Zr3Ni8Zn (R3m, No. 160) | DFT-r2SCAN | states at the Fermi level: 0.63 per eV per atom
Ni5ZnSe (P4/mmm, No. 123) | DFT-r2SCAN | states at the Fermi level: 0.30 per eV per atom
Ca8Mg2Ir (C2/m) | DFT-r2SCAN | states at the Fermi level: 0.89 per eV per atom
MgRh4Zn2In (P4/mmm, No. 123) | DFT-r2SCAN | states at the Fermi level: 0.39 per eV per atom
Nb6RhPd (I4/mmm, No. 139) | DFT-r2SCAN | states at the Fermi level: 1.04 per eV per atom
TiMn2Pt8 (C2/m) | DFT-r2SCAN | states at the Fermi level: 0.73 per eV per atom
Y2In2AlSn3 (Pmmm, No. 47) | DFT-r2SCAN | states at the Fermi level: 0.42 per eV per atom
Zr2NbB6 (P6/mmm, No. 191) | DFT-r2SCAN | states at the Fermi level: 0.20 per eV per atom